When an O atom (of a hydroxyl; neighbours Zn at 1.95 Å (which has 4 O), Zn at 2.13 Å (4 O), In at 2.22 Å (6 O); H at 0.996 Å; 1.0 Å from the defect) at interstitial H (charge -1; as a hydroxyl; nearest metals Zn at 2.3 Å, Zn at 2.4 Å, In at 2.5 Å, Ga at 2.6 Å and Ga at 2.8 Å) in amorphous 1:1:2 indium-gallium-zinc oxide is calculated with LAK ΔSCF on r2SCAN geometries (remark: a learned potential made the glass; it may ionize in a larger cell; metals trap two of the electrons, and in HSE06 such forms are almost never as stable as charge +1; without the cell's charged background, about 0.2 eV higher per unit of positive charge), the O 1s chemical shift in binding energy, referenced to the average of all O sites in the defect-free film is 0.79 eV. We ran LAK ΔSCF on r2SCAN geometries on an O atom (neighbours In at 2.09 Å (which has 4 O), In at 2.15 Å (5 O), In at 2.21 Å (5 O), In at 2.44 Å (6 O); 1.77 Å from the defect) at an O vacancy (charge +2; the missing O was bonded to 4 In; nearest metals In at 1.7 Å, In at 2.1 Å, In at 2.3 Å, In at 2.5 Å and Zn at 3.2 Å) in amorphous 5:1:6 indium-gallium-zinc oxide (remark: not checked against measurements; a learned potential made the glass; includes a lasting rearrangement of the glass; without the cell's charged background, about 0.2 eV higher per unit of positive charge) and found that its O 1s chemical shift in binding energy, referenced to the average of all O sites in the defect-free film is 0.40 eV. When an O atom (bonded to 2 Ge at 1.75 to 1.76 Å with an angle of 131°; 5.4 Å into the amorphous GeO2 from the interface) in a stack of model of the nitrided Ge(001)–GeO2 interface is calculated with r2SCAN ΔSCF on HSE06 geometries (remark: atoms' shifts narrowly missed their lab check; one small model of the interface), the O 1s core-electron binding energy shift (ΔCEBE), with the a-GeO2 interior average set to zero is 0.23 eV. When an O atom (in CHO2; bonded to C, and to Hf of the surface; one of 2 alike) of reacted HCOOH (split into CHO2 (on Hf) and H (on O)) on hydroxylated monoclinic HfO2(-111) surface (2.3 terminal OH/nm², 2.3 bridging OH/nm²) (adsorbed at a surface density of 0.76 × 10¹⁴ per cm²) is calculated with HSE06 ΔSCF on r2SCAN+rVV10 geometries (remark: not checked against measurements; other products may be lower), the O 1s XPS chemical shift referenced to the O atom bonded to C in the free HCOOH molecule is -1.41 eV. We ran HSE06 ΔSCF on r2SCAN geometries on a F-on-O substitution in alpha-quartz germanium(IV) oxide (P3121) (charge +1, atom: O with 2 Ge at 1.72 to 1.78 Å, 2.8 Å from the defect) (remark: such values missed their lab check) and found that its O 1s core-level binding energy shift from the defect-free crystal is 1.16 eV. When an O atom (of a hydroxyl; neighbours In at 2.14 Å (which has 5 O), In at 2.22 Å (6 O), In at 2.33 Å (5 O); H at 1.001 Å; 1.0 Å from the defect) at interstitial H (charge +1; as a hydroxyl; nearest metals In at 2.5 Å, In at 2.6 Å, In at 2.7 Å, In at 2.9 Å and In at 3.0 Å) in amorphous In-Zn oxide (In:Zn = 5:1) is calculated with r2SCAN ΔSCF (remark: a learned potential made the glass; without the cell's charged background, about 0.2 eV higher per unit of positive charge), the O 1s chemical shift in binding energy, referenced to the average of all O sites in the defect-free film is 1.82 eV. When an O atom (neighbours Ga at 1.82 Å (which has 4 O), Zn at 1.89 Å (4 O), Zn at 1.94 Å (4 O)) in amorphous 1:1:4 indium-gallium-zinc oxide (non-defective cell, melt-quench realization 4) is calculated with HSE06 ΔSCF on r2SCAN geometries (remark: not checked against measurements; a learned potential made the glass), the O 1s chemical shift in binding energy, referenced to the average of all O sites in the defect-free film is -0.15 eV. When an O atom (neighbours Ga at 1.96 Å (which has 4 O), Zn at 2.04 Å (4 O), Zn at 2.05 Å (4 O), In at 2.12 Å (5 O); 2.32 Å from the defect) at an O vacancy (charge +2; the missing O was bonded to 2 In and 1 Zn; nearest metals Zn at 2.0 Å, In at 2.5 Å, In at 2.6 Å, Zn at 2.8 Å and Zn at 3.0 Å) in amorphous InGaZnO4 (cooled at 270 K/ps) is calculated with r2SCAN ΔSCF (remark: not checked against measurements; a learned potential made the glass; includes a lasting rearrangement of the glass; without the cell's charged background, about 0.2 eV higher per unit of positive charge), the O 1s chemical shift in binding energy, referenced to the average of all O sites in the defect-free film is 0.77 eV. We ran LAK ΔSCF on r2SCAN geometries on an O atom (neighbours Ga at 1.87 Å (which has 4 O), Zn at 1.95 Å (4 O), In at 2.15 Å (6 O), In at 2.24 Å (6 O)) in amorphous 1:3:2 indium-gallium-zinc oxide (non-defective cell, melt-quench realization 2) (remark: not checked against measurements; a learned potential made the glass) and found that its O 1s chemical shift in binding energy, referenced to the average of all O sites in the defect-free film is 0.20 eV. We ran PBEsol ΔSCF on r2SCAN geometries on an O atom (bonded to 1 Ti at 2.02 Å and 2 Hf at 2.02 to 2.09 Å; 2.7 Å from the defect's centre; 2.0 Å into the monoclinic HfO2(010) from the electrode's outer plane) at C on O's site (2.2 Å into the monoclinic HfO2(010) from the electrode's outer plane) in a stack of TiN(001)/monoclinic HfO2(010)/TiN(001) capacitor (remark: atoms' shifts narrowly missed their lab check; one small model of the interface; the stack has a lower, rebuilt form; includes a wider rearrangement of the stack) and found that its O 1s BE shift vs. the same atom without the defect is -1.10 eV, its ΔEB^initial(O 1s) vs. the same atom without the defect is -0.87 eV and its final-state component of the O 1s CLS vs. the same atom in the defect-free cell is -0.23 eV. We ran HSE06 ΔSCF on an O atom (bonded to 2 Si at 1.64 to 1.65 Å with an angle of 130°; 2.8 Å from the defect's centre; 0.8 Å into the amorphous SiO2 from the interface at the Si face (0001) of 4H-SiC) at a C dangling bond (backed by three C, a C on a Si site of the top layer) with added OH (charge 0; 0.2 Å into the amorphous SiO2 from the interface at the Si face (0001) of 4H-SiC) in a stack of model 4 of SiO2 on polar 4H-SiC surfaces (remark: atoms' shifts narrowly missed their lab check; one small model of the interface) and found that its O 1s core-level shift with respect to the mean binding energy in the interior of a-SiO2 without the defect is -0.73 eV. When an O atom (neighbours In at 2.09 Å (which has 6 O), In at 2.14 Å (6 O), In at 2.23 Å (5 O); 2.82 Å from the defect) at interstitial H (charge -1; as H on metal; nearest metals Zn at 1.7 Å, In at 1.9 Å, Zn at 2.5 Å, Zn at 3.2 Å and In at 3.3 Å) in indium zinc oxide (amorphous, 1 In per 1 Zn) is calculated with LAK ΔSCF on r2SCAN geometries (remark: not checked against measurements; a learned potential made the glass; usually not the lowest form at this charge; without the cell's charged background, about 0.2 eV higher per unit of positive charge), the O 1s chemical shift in binding energy, referenced to the average of all O sites in the defect-free film is -0.78 eV.